DFT results

Crystal; Space group; Case; Functional; Remark; Result
the reaction CCHCH(O)CC* → CCCHO* + CHC* on Ru(10-15); -; -; harmonic transition-state theory on rev-vdW-DF2; this method missed its lab check on barriers; "decadic logarithm of the forward rate coefficient in s⁻¹ at 200 °C 4.1; decadic logarithm of the forward rate coefficient in s⁻¹ at 300 °C 5.8; decadic logarithm of the forward rate coefficient in s⁻¹ at 400 °C 7.1; base-10 logarithm of the per-site reverse rate constant in s⁻¹ at 300 °C and unit coverages -2.3"
amorphous SiO2 surface bearing 4.1 OH groups per nm²; -; "reaction O-H* + (O)2AlCl* → (O)3Al* + HCl (later ligand exchange; following O-H* + AlCl3 → O-AlCl2* + HCl and then O-H* + O-AlCl2* → (O)2AlCl* + HCl; the grafted Al is bonded to two O and one OH of the surface), 1.45 nm² cell"; HSE06-D3(BJ)//r²SCAN+rVV10; "r2SCAN+rVV10 missed its lab check on barriers; one patch of a glass that a learned potential made"; "activation energy Ea 1.05 eV; reverse activation energy from the adsorbed products 0.01 eV; overall energy barrier including desorption (largest rise from any state to a later one) 1.47 eV"
reaction SiH2FBr(g) → SiHFBr(g) + H(g); -; -; ωB97M-V//ωB97X-D3(BJ); not checked against measurements; energy required to break the bond at T = 0 K 3.95 eV
an isolated pair of neutral Be and Ge atoms; -; lowest electronic state found, classical scattering by the repulsive part of the potential, by centre-of-mass energy; scalar-relativistic ωB97M-V; not checked against measurements; "transport cross-section σtr at E = 100 eV 1.92 Å²; transport cross-section σtr at E = 300 eV 1.00 Å²; transport cross-section σtr at E = 1000 eV 0.424 Å²; transport cross-section σtr at E = 3000 eV 0.164 Å²"
reaction cyclo[C(CCH)CCHCHCHCH]* → cyclo[C(C)CCHCHCHCH]* + CH* on Mo(110) precovered with 10.7 O per nm²; -; 1.12 nm² cell; harmonic transition-state theory on optB88-vdW//rev-vdW-DF2; "the same calculation in rev-vdW-DF2 missed its lab check on clean surfaces' barriers; the layer has a lower arrangement that the search missed; the barrier may be too high, as the path starts above the reactants' lowest state; the layer rearranges into a higher form than its reference, and a lower one may exist"; base-10 logarithm of the per-site reverse rate constant in s⁻¹ at 300 °C and unit coverages -0.2
Sr dopant on the Hf site at the 180° (010) domain wall in orthorhombic Pca2_1 Hf0.5Zr0.5O2; -; with the tetragonal pattern reversed and the polar layers in register, which is locally Pbca, cations ordered in planes that alternate along c, charge -2, defect at (0, 0, 0) of the non-polar parent's cell, one defect per 53 Å² of wall, wall moving with oxygen crossing the cation plane; LDA on r²SCAN+rVV10 geometries; not checked against measurements; intrinsic domain-wall motion barrier (no defect) for the same wall area 0.766 eV
ordered Sc0.125Al0.875N; Cm; ruthenium at the aluminum position, an ordered alloy, on the 2a site with 4 N neighbours at a mean 1.91 Å; DFT-HSE06; -; PL FWHM (300 K, electron capture, initial charge +1) 0.64 eV
wurtzite Zn0.67Mg0.33O with 8.33% Ca on the cation sublattice; -; stress-free, one quasi-random Zn28Mg16Ca4O48 cell; DFT-HSE06; this method missed its lab check; calculated band-gap energy (counting any defect levels) 3.43 eV
BuSH adsorbed on diamond(100)-(2×1), with one H on each dimer atom; -; coverage 0.99 per nm², intact; r²SCAN+rVV10; -; minimum non-bonding H···H separation, adsorbate to surface 2.22 Å
a single Ir adatom at a close-packed step of Ir(100); -; -; transition-state theory on RPBE with r²SCAN+rVV10's prefactor; the same calculation in r2SCAN+rVV10 missed its lab check on barriers; "terrace hopping rate per path at 25 °C 1.3e-05 s⁻¹; terrace hopping rate per path at 100 °C 0.037 s⁻¹; terrace hopping rate per path at 250 °C 310 s⁻¹; terrace hopping rate per path at 400 °C 47000 s⁻¹"
the gas-phase dissociation GaO(OH)⁺ → GaO⁺ + OH; -; -; ωB97M-V//ωB97X-D3(BJ); "not checked against measurements; unsure, as CCSD(T) disagrees"; dissociation energy at 0 K 3.61 eV
c-BAs; -; phosphorus at the boron position, neutral, 1e20 defects/cm³; r²SCAN + T-matrix and Boltzmann transport; "this method missed its lab check; rough, as its electronic state depends on the k-points"; "lattice thermal conductivity reduction at 300 K 93 %; defect contribution to the thermal resistivity at 300 K 9.6 m K/kW"
H_i near the Si3N4/GaN interface, both polar faces of GaN; -; 5.4 Å into the GaN from interface 2, the N face, (000-1), of GaN against Si3N4, bonded to 1 Ga + 1 N at charge +1, bonded to 3 Ga at charge -1; DFT-r2SCAN; "one site in one model; shallow levels aren't counted"; "energetically favoured charge state with EF at the top of the GaN valence band 1 e; charge state with the lowest formation energy for EF at the CBM of GaN -1 e"
LaBi; Fm-3m; r2SCAN structure; r²SCAN+SOC; without dispersion, so weakly bound layers or chains may lie too far apart; ⟨vF⟩ 5.15 ×10⁵ m/s
gas-phase reaction YPhCl2 → YCl2 + Ph; -; -; PBE0-D3(BJ); not checked against measurements; "BDE_298 322.7 kJ/mol; entropy change of the reaction at 298 K and 1 bar 163 J/(mol K)"
TiCl4 on freestanding 1L-MoS2; -; coverage 0.72 per nm², intact; r²SCAN+rVV10; not checked against measurements; electronic adsorption energy ΔE_ads, exothermic negative -0.41 eV
a-InGaZnO4 at a low density of 5.24 g/cm³; -; "Ga atom (bonded to 4 O; 2.79 Å from the defect) at an O vacancy (charge +2; the missing O was bonded to 1 In, 1 Ga and 1 Zn; nearest metals In at 2.2 Å, Zn at 2.7 Å, Ga at 2.8 Å, Zn at 3.0 Å and Zn at 3.2 Å)"; LAK on r²SCAN geometries; "such values missed their lab check; a learned potential made the glass"; gallium-71 quadrupolar coupling C_Q 29.3 MHz
amorphous In-Ga-Zn oxide (In:Ga:Zn = 2:1:1); -; Ga atom (bonded to 4 O at 1.84 to 1.89 Å), defect-free, quenched sample 1; LAK on r²SCAN geometries; "such values missed their lab check; a learned potential made the glass"; gallium-71 quadrupolar coupling C_Q 21.0 MHz
the reaction CNH2* → NH2* + C* on Al/Co-terminated CoAl(110); -; -; rev-vdW-DF2; this method missed its lab check; activation energy (Ea) relative to the adsorbed reactant state 1.55 eV
reaction Al(C2H5)3* → Al(C2H5)2* + C2H5* on Al-terminated γ-TiAl(110); -; -; optB88-vdW//rev-vdW-DF2; "the same calculation in rev-vdW-DF2 missed its lab check; it probably has a faster way to split; a reactant or product has no intact minimum"; "activation energy (Ea) relative to the adsorbed reactant state 0.03 eV; transition-state level on the energy profile, with the gas-phase reactant as zero -1.11 eV"
thermal ALD of RuAl on Al-terminated RuAl(100) from Ru(dmbd)(CO)3, then Al(CH3)3; -; doses: 10 Pa for 2 s then 100 Pa for 10 s, with 5 s purges, dmbd: 2,3-dimethylbutadiene; a mean-field microkinetic model on r²SCAN+rVV10//rev-vdW-DF2 (worse than guessing on published processes); "this model missed its lab check; growth from the precursor alone may be false; the model has no sink for the precursor's carbon, so any that stays limits growth; no growth of RuAl, with solid C favoured; that may be false, as this functional puts deposition too far uphill; the co-reactant alone keeps depositing its own metal; not yet steady"; "net Al GPC at 300 °C 0.76 atoms/nm²; net Ru GPC at 300 °C 0.00 atoms/nm²"
reaction Ta((CH3)3CNH)(NH2)* → Ta((CH3)3CNH2)(NH)* on N-terminated ε-TaN(10-11); -; -; harmonic transition-state theory on rev-vdW-DF2; this method missed its lab check on barriers; "decadic logarithm of the forward rate coefficient in s⁻¹ at 200 °C -2.9; decadic logarithm of the forward rate coefficient in s⁻¹ at 300 °C 0.1; decadic logarithm of the forward rate coefficient in s⁻¹ at 400 °C 2.1; common logarithm of the rate constant of the back reaction in s⁻¹ at 300 °C 2.9"
N in place of one W atom 2.2 Å below the W(110) surface; -; N relaxes off the site; RPBE on rescaled rev-vdW-DF2 geometries; the same calculation in rev-vdW-DF2 missed its lab check on pure metals; "ΔE for host + NH3(g) → host with N in place of one W + 3/2 H2(g) + W(s) 3.01 eV; solute segregation energy (zero at the corresponding site 4.4 Å deep, negative where this site is more stable) -0.30 eV"
monoclinic HfO2; P21/c; S on O's site next to interstitial N, charge -3, on the O site with 3 Hf at 2.04 to 2.14 Å; DFT-r2SCAN; such values missed their lab check; "initial-state O 1s core-level binding energy shift relative to the pristine crystal for an atom 4.1 Å from the defect center -0.74 eV; initial-state O 1s core-level binding energy shift relative to the pristine crystal for an atom 4.2 Å from the defect center -0.91 eV; initial-state O 1s core-level binding energy shift relative to the pristine crystal for an atom 4.8 Å from the defect center -0.60 eV; initial-state O 1s core-level binding energy shift relative to the pristine crystal for an atom 5.2 Å from the defect center -1.11 eV"
F in place of O at the head-to-tail 90° domain wall on (101) in tetragonal PbTiO3; -; charge +1, defect at (0.5, 0.5, 0) of the non-polar parent's cell, one defect per 89 Å² of wall; PBEsol on r²SCAN+rVV10 geometries; "not checked against measurements; the periodic cell distorts the wall's potential step; uncorrected for its images' field, which can attract the wall"; "defect–domain-wall binding energy (positive = attractive) 0.188 eV; absolute energy difference between the two domains 0.030 eV"
amorphous Si42C10O64 cell representing H-free SiOC with 9 at.% C; -; reaction Si-O + HF → Si-F + H-O of one molecule with one Si-O bond, at one 1.7 Å bond picked for a low transition state, with the attacked Si bonded to 3 O and 1 C, and the leaving O to 2 Si at an angle of 125° to the bond; r²SCAN+rVV10; the glass is a bond-switching model; "change in zero-point energy on forming the prereaction complex from the gas-phase molecule and the empty glass 0.06 eV; zero-point energy correction to the transition-state energy relative to the free gas and the empty glass -0.01 eV; zero-point energy correction to the reaction energy (relative to the free gas and the empty glass) 0.11 eV"
the aqueous cleavage of the Si-N bond of Si(OH)3-NH2 (a cluster model of silicon nitride) by F⁻; -; 3 further explicit waters, etchant at 1 mol/L, an alternative to the lowest path found, associative path; ωB97M-V/C-PCM//B3LYP-D4; "this method missed its lab check; ωB97M-V's Si-N barriers are far below those from measured etch rates"; Δ‡G at 25 °C (greatest increase from the reactants or any preceding local minimum) 67.7 kJ/mol
CH3C adlayer on the Si-terminated PtSi(011) surface (axes b < a < c); -; 1.58 nm² cell; rev-vdW-DF2; the surface itself rearranges; "surface work function at 8.9 adsorbates/nm² 3.75 eV; layer-averaged Bader charge of the adsorbates at a surface density of 8.9 nm⁻² -1.32 e"
monoclinic ZrO2; P21/c; Cl on O's site next to a vacancy of Zr, in its lowest form at each charge; DD-r²SCAN; not checked against measurements; "relaxation volume for q = -1, EF at the VBM 1.0 Å³; relaxation volume for q = -1, EF at the CBM 0.7 Å³; change in formation energy per unit tensile biaxial strain in the (001) plane for charge state -1 with the Fermi level at the valence band maximum -98 meV/%; dE_f/dε (uniaxial stress ∥ [100], tensile ε > 0, q = -1, EF = E_VBM) -8 meV/%"
LaRhSi3; I4mm; r2SCAN structure; DFT-HSE06; -; ⟨vF⟩ 7.31 ×10⁵ m/s
oxygen at the coincidence-lattice interface of copper (111) with the aluminum-terminated (0001) face of α-phase Al2O3; -; substituting on the most compressed Cu site, one solute atom per 0.72 nm², matched at 13:4 surface cells, rotated by 13.9°, Al2O3 strained by -4.2% and -4.2%; DFT-r2SCAN; "not checked against measurements; an idealized interface, with no sites tried inside the Al2O3; the cell's two interfaces act on each other across the thin layer; the solute relaxes over 1 Å off that site"; segregation energy from interstitial solution in bulk copper (negative when the solute is bound) -2.44 eV
vacuum-separated Hf0.5Zr0.5O2 (010) slab containing 6 cation layers and constructed from the monoclinic structure (space group P21/c); -; Hf and Zr in alternate planes, with 3 H2O taken up on each face per 27 Å² cell; PBEsol on r²SCAN+rVV10 geometries; the same calculation in r2SCAN+rVV10 missed its lab check; "surface energy per unit area (mean of both faces, relative to the crystal and free H2O at 0 K) -0.62 J/m²; E_ads per H2O on the clean slab (negative if exothermic) -1.115 eV"